formula	space group	case	theory	remark	result
gaseous NbCl5(OMe2)	-	name: pentachloro(dimethyl ether)niobium	ωB97X-D3(BJ)	-	center-to-ligand d_min(Nb–Cl) 2.239 Å; longest centre–ligand distance r_max(Nb–Cl) 2.313 Å; distance between the niobium and oxygen atoms 2.308 Å; minimum bond angle θ(Cl–Nb–Cl) 88 °; largest Cl–Nb–Cl bond angle 166 °; minimum bond angle θ(Cl–Nb–O) 82 °
an As vacancy near the interface of pseudomorphic Al0.25Ga0.75As on GaAs(001)	-	6.4 Å into the GaAs from interface 1, at a site bonded to 4 Ga	HSE06	one site in one model; shallow levels aren't counted; the defect moves or rebonds away from this site	energetically favoured charge state with EF at the top of the GaAs valence band 1 e; q(EF = E_CBM), GaAs -3 e
cubic BN	-	N_B, spin state with total moment 1 μB for defect charge +1 and 0 μB for defect charge 0	DD-r²SCAN	-	(+/0) thermodynamic transition level above the valence band edge 3.25 eV; (+/0) thermodynamic transition level below the conduction band edge 3.42 eV
2H-MoS2	P63/mmc	P_S-V_Mo pair, 2H polytype, at the measured lattice, charge -3, C1 but nearly Cs symmetry, atom: the defect's P, with 1 S and 2 Mo as neighbours	r2SCAN	the structure may be metastable in r2SCAN	Einstein frequency along the stiffest axis (all other atoms fixed) 401 1/cm; ν̃_E (intermediate-stiffness axis, all other atoms fixed) 281 1/cm; ν̃_E (softest axis, all other atoms fixed) 219 1/cm
gaseous Ti(CF3)Cl3	-	name: trichloro(trifluoromethyl)titanium	binary-encounter-Bethe (BEB) theory on G0W0 levels//ωB97X-D3(BJ)	not checked against measurements	peak total electron-impact ionisation cross-section 17.7 Å²; electron impact energy at maximum σ_ion 84 eV
a-SiO2 surface at a coverage of 4.1 OH/nm²	-	band of the Si-O stretch of OH bonded to Si (mixed with the motion of the slab's own bonds; the lower in wavenumber of 2 such; 4 modes per cell) at the reacting site before the step O-H* + SiMe3(OEt) → O-SiMe2(OEt)* + CH4, cell covering 1.5 square nanometres	r²SCAN+rVV10	one small patch, and a learned potential made the glass	⟨d⟩ of the stretching bonds 1.621 Å; longitudinal interatomic force constant (Cartesian IFC) of the bond 27.8 eV/Å²; band composition (share of the assigned motion) 73 %
β-Si3N4(0001) with 6.0 NH2 and 6.0 NH per nm²	-	band of the symmetric N-H stretch of weakly hydrogen-bonded NH2 bonded to Hf and Si (one mode per cell) at the reacting site before the step N-HfCl2(NH2)* + NH3 → N-HfCl(NH2)2* + HCl (earlier: HfCl4 binds at N-H and loses Cl as HCl, then NH3 replaces the grafted group's Cl with NH2, releasing HCl), 1.5 nm² cell	r²SCAN+rVV10	such values missed their lab check in r2SCAN+rVV10	ν̃_harm 3484 1/cm; harmonic vibrational frequency upon H-to-D isotopic substitution 2520 1/cm
ordered Hf0.5Zr0.5O2	Pc	Al_Hf-Al_Hf pair, polar orthorhombic phase, Hf and Zr in alternate (001) planes, charge -1, spin 1/2, about C1 symmetry, nucleus: Al with 6 O at 1.86 to 2.03 Å, part of the defect, 1.86 Å from the atom with the most spin	r²SCAN on HSE06 geometries	this charge is never the stable one; the isotropic part lacks core polarization	²⁷Al isotropic hyperfine coupling constant -28.2 MHz; axial part b of the aluminum-27 hyperfine interaction (A∥ = A_iso + 2b) 1.15 MHz
reaction Ru(C2H5)Cp(CO)2* → Ru(C2H4)Cp(CO)2* + H* on CO-precovered Ru(10-15) (8.9 nm⁻²)	-	1.69 nm² of surface per periodic cell	harmonic transition-state theory on rev-vdW-DF2	this method missed its lab check on clean surfaces' barriers; any barrier to entering the layer is left out; may be too fast, as any rise to the separated fragments isn't counted	log₁₀ of the reaction probability per gas-surface collision at 300 °C, without blocking by the layer 0.0
a-In–Ga–Zn–O with cation ratio In:Ga:Zn = 2:1:3	-	Ga atom (with a share of the trapped electrons; neighbours O at 1.83, 1.94 and 1.98 Å; nearest metal In at 2.72 Å; 3.02 Å from the defect) at an O vacancy (charge 0; the missing O was bonded to 2 In, 1 Ga and 1 Zn; nearest metals In at 2.3 Å, In at 2.4 Å, Zn at 2.5 Å, Ga at 3.0 Å and Zn at 3.2 Å)	LAK on r²SCAN geometries	such values missed their lab check; a learned potential made the glass	nuclear quadrupole coupling constant C_Q of ⁷¹Ga 26.1 MHz; EFG tensor asymmetry 0.78
interstitial O in amorphous Ga-Zn oxide (Ga:Zn = 1:5)	-	at a site where it rests at charge 0 as a peroxide ion, with O bonded to Ga at 1.93 Å, Zn at 2.03 Å, Zn at 2.18 Å, and O bonded to Zn at 2.07 Å, Ga at 2.25 Å, Fermi level at the conduction band minimum, against ½O2	HISS	a learned potential made the glass; not checked against measurements, and a related check on crystals missed; one site in one model; includes a lasting rearrangement of the glass	defect formation energy, q = -2 -2.37 eV
Ti-O bond breaking by H2O in the water-solvated Ti(OH)3-OTi(OH)3 cluster model of TiO2	-	no additional explicit waters, 1 M etchant, hydrolysis path	B3LYP-D4/C-PCM	this method missed its lab check; the metal has fewer neighbors than in many solids, so may react far more easily than its film; the metal may hold too few waters; ωB97M-V's barriers on metals are below measured ones; forms with a further bridge, which can be much lower, were left out	Gibbs free energy increase at 25 °C between the two points that define the ωB97M-V barrier 49.2 kJ/mol
4H-SiC	P63mc	Mg_Si-S_C pair, 4H polytype, charge +1, spin 1/2, on the quasi-cubic site of C and the quasi-cubic site of Si, about C1 symmetry, nucleus: Si with 4 C at 1.85 to 1.90 Å, 1.85 Å from the atom with the most spin	HSE06	the isotropic part lacks core polarization	A_iso(²⁹Si) 26.0 MHz; b(²⁹Si) (A∥ = a + 2b) -0.34 MHz
an O vacancy with added N near the interface of nitrided SiO2 on the polar faces of 4H-SiC	-	0.9 Å into the amorphous SiO2 from interface 1, the Si face, (0001), of 4H-SiC against nitrided SiO2	HSE06	one site in one model	net magnetic moment (spin only) in charge state -1 0.00 μ_B; shortest bond distance from the N atom, to a neighbouring Si, charge state -1 1.634 Å; net atomic charge on the N atom from IAO population analysis, charge state -1 -1.18 e
CuAl	C2/m	N_i-V_Cu pair, Cu vacancy at the 4i site, nearest neighbor Al at 2.49 Å, β = 125°	RPBE	not checked against measurements; a lower pair with a displaced host atom isn't counted	formation energy above that of the most favorable N site, at the Cu-rich extreme where the formation energy of a native defect falls to zero 0.61 eV; formation energy above that of the most favorable N site, at the Al-rich extreme where the formation energy of a native defect falls to zero 0.61 eV; relative formation energy of N (most stable site = 0) at chemical potentials midway between the two limits 0.61 eV
HfN	Fm-3m	chromium diffusion via vacancies, substitutional on the Hf site, paired with V_Hf	r2SCAN	not checked against measurements; activation energies built on it missed their lab check	migration energy for three-dimensional diffusion 3.68 eV; highest saddle-point energy for solute jumps, relative to the most stable solute–vacancy pair 1.71 eV
a single Cl adatom on Mo(100)	-	-	r²SCAN+rVV10	this method missed its lab check on barriers; the slab's magnetism may be an artefact	hopping diffusion barrier E_hop along the lowest-barrier direction 0.137 eV; adatom migration barrier for hopping in the second most favourable direction 0.153 eV
RuSi	Pm-3m	Ca solute, Δμi ≤ 0 and vacancy E_f ≥ 0 as the only bounds on the rich limits, no limits from other compounds	optB86b-vdW on r²SCAN geometries	the same calculation in r2SCAN missed its lab check; may not be converged with the cell's size; this route is in doubt	equilibrium activation energy Q for diffusion via Ru vacancies in the Ru-rich limit, measured from its lowest-energy site 6.91 eV; equilibrium activation energy for diffusion by the Si vacancy mechanism, relative to its most stable site (Ru-rich limit) 2.47 eV; equilibrium activation energy for diffusion by the Ru vacancy mechanism, relative to its most stable site (Si-rich limit) 5.10 eV; equilibrium activation energy Q for diffusion via Si vacancies in the Si-rich limit, measured from its lowest-energy site 3.07 eV
SiH3SiHSiH3 on the Si-terminated (10-12) surface of TaSi2 precovered with 9.2 Cl/nm²	-	1.53 nm² of surface per periodic cell	optB88-vdW//rev-vdW-DF2	the same calculation in rev-vdW-DF2 missed its lab check on clean surfaces; the surface itself rearranges; the layer rearranges into a higher form than its reference, and a lower one may exist; an adsorbate has partly split; an adsorbed state may be short-lived; the layer has a lower arrangement that the search missed; may include a further rebuilding of the surface; the layer is metastable	ΔE_ads relative to the clean surface (positive = weaker adsorption) 1.70 eV
near-interfacial O_i defect in an a-HfO2/a-In2O3 stack	-	z = 0.3 Å into a-HfO2 (z = 0 at interface 2), bonding neighbors: q = +2, 1 Hf + 2 O, and q = -2, 3 Hf	HSE06	one site in one model; its depth differs with its charge	net magnetic moment (spin only) in charge state -2 0.00 μ_B; shortest bond distance from the O atom, to a neighbouring Hf, charge state -2 2.018 Å; net atomic charge on the O atom from IAO population analysis, charge state -2 -0.73 e
rutile GeO2	-	As_Ge-V_O pair, charge 0, spin 1/2, about Cs symmetry, nucleus: O with 3 Ge at 1.86 to 1.96 Å, 1.96 Å from the atom with the most spin, mean of 2 alike	HSE06	this charge is never the stable one	p contribution to the site's PAW-sphere spin magnetisation 0.041 electrons
a-In–Ga–Zn–O with cation ratio In:Ga:Zn = 3:2:1	-	H atom (neighbours Ga at 1.67 Å (which has 4 O), In at 2.05 Å (5 O); nearest O at 2.52 and 2.63 Å) at an O vacancy holding one H (charge +1; as H on metal; the missing O was bonded to 1 In, 1 Ga and 1 Zn; nearest metals Ga at 1.7 Å, In at 2.0 Å, Zn at 3.2 Å, Ga at 3.2 Å and In at 3.7 Å)	HSE06 on r²SCAN geometries	such values missed their lab check, which had only other elements; a learned potential made the glass; includes a lasting rearrangement of the glass	C_Q(²H) 0.056 MHz; EFG tensor asymmetry 0.40
a Ga vacancy near the interface of HfO2 on GaAs(110)	-	5.0 Å into the GaAs from interface 2, the lower (110) face of GaAs against HfO2, at a site bonded to 4 As	HSE06	one site in one model; a metastable level; the defect moves or rebonds away from this site; this method missed its lab check	ε_vert(+1→0) − E_VBM(GaAs) 1.37 eV; structural relaxation energy after vertical charging, q = +1 to q = 0 0.55 eV; ε_vert(0→+1) − E_VBM(GaAs) 0.36 eV; structural relaxation energy after vertical charging, q = 0 to q = +1 0.46 eV; mass-weighted distortion ΔQ (+1/0) 8.1 amu^½ Å
a-In-Si-Zn-O (In:Si:Zn = 3:1:2) containing an H_i defect	-	mean over 8 sites with 1 In + 1 Zn around the site, Fermi level at the conduction band minimum, against ½H2	HSE06	a learned potential made the glass; not checked against measurements	E_form at charge -1 (only hydride sites included at charge -1) 0.97 eV
monoclinic HfO2(001) after amination, with bridge-bonded NH2 at 3.8 nm⁻² and bridge-bonded OH at 3.8 nm⁻²	-	F atom (in F5Mo; bonded to Mo; F-Mo 1.87 Å) of reacted MoF6 (split into F5Mo (on O) and F (on Hf)), adsorbate coverage of 0.95 per nm²	r²SCAN ΔSCF on r²SCAN+rVV10 geometries	not checked against measurements; the surface is metastable, as it has a lower form; other products may be lower	F 1s CLS in the initial-state approximation, relative to F bonded to Mo in isolated MoF6 molecules -3.23 eV
Ir(111), with a quarter layer of O in fcc hollows (2×2)	-	Ta atom (bonded to 5 F, and to O of the surface) of intact adsorbed TaF5, coverage 0.98 per nm²	RPBE ΔSCF on r²SCAN+rVV10 geometries	its lab check passed, but had no case like this; its calibration, in a metal, may not carry over; a bond of the surface opens; less sure for a transition metal in a compound	binding energy of the Ta 4f7/2 photoemission line (zero at the Fermi level, calibrated using one measured line) 25.31 eV
bare W(110)	-	surface W atom (bonded to 10 W, and to Cl and P of the adsorbate; 0.1 Å above the adsorbate-free surface's top heavy atom) beside reacted PCl3 (split into P (on W) and 3 × Cl (on W)), coverage 0.88 per nm²	PBEsol ΔSCF on r²SCAN+rVV10 geometries	its lab check passed, but had no case like this; other products may be lower	binding energy of the W 4f7/2 photoemission line (zero at the Fermi level, calibrated using one measured line) 31.45 eV; binding energy offset of the tungsten 4f7/2 photoemission peak from the substrate's own peak 0.06 eV
FE o-phase HfO2 (Pca2_1) containing clusters of adjacent substitutional Y atoms (12.5% of cations) and compensating O vacancies (3.12% of O sites)	-	uniform P → −P switching, O through the cation planes via Pbcm, unstressed Hf28Y4O62 cell	r2SCAN	the same calculation in r2SCAN+rVV10 missed its lab check; real films switch at far lower fields	Ec,int from the path's maximum slope, forward direction 24.2 MV/cm; theoretical intrinsic coercivity from the steepest slope of the polarization-reversal path, backward 34.7 MV/cm
Si	-	Au_Si-Sb_Si pair, q = 0, S = 1, approx. C3v	HSE06	the ground state is unsure	total gold spin population 0.37 electrons; total antimony spin population 0.01 electrons; total silicon spin population 1.62 electrons
free-standing (001) slab of antipolar orthorhombic (Pbca) ZrO2 with 6 cation layers	-	planes indexed in a 10.1 Å × 5.3 Å × 5.1 Å cell, no surface passivation, 1 substitutional Sr (Zr site, 2nd cation layer) and 1 vacant O site per 53 Å² cell	r²SCAN on r²SCAN+rVV10 geometries	not checked against measurements; includes a lasting rearrangement of the host	solution energy relative to rock-salt SrO and monoclinic ZrO2 -0.382 eV per Sr; change in vacuum-level offset upon doping (face nearer the dopants minus far face) 1.96 eV
MeOH adsorbed on GaN(10-10), with one OH on each top Ga and one H on each top N	-	coverage 1.01 per nm², intact	RPBE-D3//r²SCAN+rVV10	not checked against measurements	adsorption energy E_ads (negative = exothermic) -0.63 eV
Sb substituting for the Si of a Si dangling bond with three N back-bonds near the interface of Si3N4 on the polar faces of Al0.25Ga0.75N	-	a-Si3N4/Al0.25Ga0.75N(000-1) N-face, interface 2, 5.1 Å into the a-Si3N4	TASK	one site in one model; one charge is only metastable; the glass itself may hold the carrier; involves a charge at which the stack's own anions bond to each other; its depth differs with its charge; the same calculation in HSE06 missed its lab check	(+2/0) charge transition level above the VBM of Al0.25Ga0.75N 0.49 eV